Computed values

reaction of adsorbed Ta(CH3)Br4 with adsorbed H to form adsorbed TaBr4 and adsorbed CH4 on the Al-terminated (110) facet of Al3Ta by rev-vdW-DF2 -> length of the breaking Ta-C bond in the transition state 2.47 Å, C···H distance in the TS geometry (bond making) 1.38 Å, imaginary frequency of the transition state (magnitude, rigid slab) 754 cm⁻¹, net atomic Bader charges summed over the adsorbate in the transition state -1.78 e, zero-point energy contribution to the forward activation barrier 0.02 eV
the reaction TaCp(CO)2* → Ta(CO)2* + (Cp)* on Si-terminated TaSi2(10-12) by rev-vdW-DF2 (remark: the surface itself rearranges; DFT didn't follow the whole path) -> length of the breaking Ta-C bond in the transition state 2.55 Å, imaginary frequency of the transition state (magnitude, rigid slab) 94 cm⁻¹, net atomic Bader charges summed over the adsorbate in the transition state -1.76 e, zero-point energy contribution to the forward activation barrier -0.09 eV
reaction TaH3(Cp)* → TaH3* + (Cp)* on N-terminated ε-TaN(10-11) by rev-vdW-DF2 (remark: a much lower path may exist; DFT didn't follow the whole path) -> length of the breaking Ta-C bond in the transition state 3.28 Å, imaginary frequency of the transition state (magnitude, rigid slab) 42 cm⁻¹, net atomic Bader charges summed over the adsorbate in the transition state -0.41 e, zero-point energy contribution to the forward activation barrier -0.13 eV